BEEF-vdW gives Ta3MoRu10Co2 (I4/mmm) a density of states within about 0.4 eV of the Fermi level of 1.091 states/eV per atom.

r²SCAN+SOC gives WTa (#2) a density of states within about 0.4 eV of the Fermi level of 0.703 states/eV per atom.

MS-B86bl predicts that D022 Pd3Nb (#139) has a density of states within about 0.4 eV of the Fermi level of 0.479 states/eV per atom.

AM05 predicts that Rh11NiMg10P2 (#8) has a density of states within about 0.4 eV of the Fermi level of 0.358 states/eV per atom.

r²SCAN gives Pd substituting for V in A15 V3Pt (Pm-3n) (1 in 24) a density of states within about 0.4 eV of the Fermi level of 1.080 states/eV per atom.

PBEsol predicts that a copper atom occupying a vanadium lattice site (Cu_{V}) (6-fold site) in V3B2 (#127) (8.33% Cu-doped) has a density of states within about 0.4 eV of the Fermi level of 0.513 states/eV per atom.

r²SCAN+SOC gives a niobium atom occupying a tantalum lattice site (Nb_{Ta}) in MoTaN (#129) (1 out of 8) a density of states within about 0.4 eV of the Fermi level of 0.263 states/eV per atom.

TM gives a neutral vacancy on the tellurium sublattice (V_{Te}) (site 2 of 6) in MoTiSeTe3 (#156) (36 atoms/cell) (remark: doubtful: the cell, or its vacuum, may be too small for this result) a density of states within about 0.4 eV of the Fermi level of 0.349 states/eV per atom.